Calculated properties

Calculations on V3PbC (space group #63) with OFR2 yield a density of states within about 0.2 eV of the Fermi level of 0.646 states/eV per atom.

With PBEsol+DMFT, we obtain for MnZn (space group #123) a largest lasting moment of a d shell in the paramagnet of 2.887 μB and a largest instantaneous moment of a d shell of 3.176 μB.

Calculations on AlB2N2As (space group #156) with GGA-PBEsol yield a reflectance at 589 nm of 22.01 %, a refractive index at 589 nm of 2.764, an extinction coefficient at 589 nm of 0.100, a refractive index at 193 nm of 3.237 and an extinction coefficient at 193 nm of 1.647.

Calculations on Y6NbSe12 (space group #148) with r²SCAN yield a volume of 26.8 Å³ per atom.